First-principles data

| compound | symmetry | functional | result |
|---|---|---|---|
| cubic barium gallium tantalum oxide Ba2GaTaO6 | Fm-3m | r²SCAN, of the electrons alone, at long wavelengths | refractive index 2.120; optical anisotropy Δn 0.000 |
| SrAuO2 | C2/m | r2SCAN | volumetric mass density 8.31 g/cc; decomposition energy ΔE_d (compound minus competing phases) 47 meV/atom; cohesive energy of the solid 4.39 eV per atom |
| tetragonal LiBaCuSnS4 | I-4 | r²SCAN+rVV10 | volumetric mass density 4.09 g/cc; decomposition energy ΔE_d (compound minus competing phases) 33 meV/atom; cohesive energy of the solid 4.16 eV per atom |
| hexagonal zirconium beryllium silicide Zr3Be5Si | P-6m2 | r2SCAN | cell volume per atom 13.9 Å³ per atom |
| Ag2CdSiO4 | Pmn21 | r²SCAN+rVV10 | volumetric mass density 6.34 g/cc; decomposition energy ΔE_d (compound minus competing phases) 51 meV/atom; cohesive energy of the solid 4.50 eV per atom |
| tetragonal K2MgGeTe4 | I-42m | r²SCAN+rVV10 | formation energy from the elements -0.85 eV per atom |
| HfTa2Fe2CuInSb2 | Imm2 | r2SCAN | cell volume per atom 18.0 Å³ per atom |
| triclinic lithium magnesium tantalum oxide Li10Mg9Ta4O24 | P1 | r2SCAN | volumetric mass density 5.22 g/cc; decomposition energy ΔE_d (compound minus competing phases) 15 meV/atom; cohesive energy of the solid 5.63 eV per atom |